DFT results

* Mn(SeO4)2 (C2/m): r2SCAN+rVV10 spacing between the uppermost valence band and the next one of like spin 0.02 eV
* Cs2KU2Si4O14 (P2/m): r2SCAN+U spacing between the uppermost valence band and the next one of like spin 0.19 eV, energy separation between the spin-up and spin-down valence-band maxima 1.09 eV
* nickelbischofite (NiCl2·6H2O): r2SCAN+U+rVV10 spacing between the uppermost valence band and the next one of like spin 0.16 eV
* Ba4Re2O9(BO3) (Cm): r2SCAN meta-GGA spacing between the uppermost valence band and the next one of like spin 1.95 eV
* Li5Co2MnO8 (P1): r2SCAN+U spacing between the uppermost valence band and the next one of like spin 0.00 eV
* LiTlUSe3 (Cmcm): r2SCAN+rVV10 spacing between the uppermost valence band and the next one of like spin 0.00 eV
* FeMoSbO6 (P4_2nm): r2SCAN+U spacing between the uppermost valence band and the next one of like spin 0.00 eV
* LaMnSbO6 (P312): r2SCAN+U spacing between the uppermost valence band and the next one of like spin 0.03 eV